Calculated properties

diamond cubic Si [Fd-3m], S on Si's site next to interstitial Cl, charge 0, spin 1/2, about Cs symmetry, nucleus: Si with 1 Cl at 2.09 Å and 3 Si at 2.32 to 2.34 Å, 4.77 Å from the atom with the most spin
functional: HSE
remark: the isotropic part lacks core polarization
²⁹Si isotropic hyperfine coupling constant: -15.7 MHz
axial component b of the ²⁹Si hyperfine tensor (A∥ = a + 2b): -6.46 MHz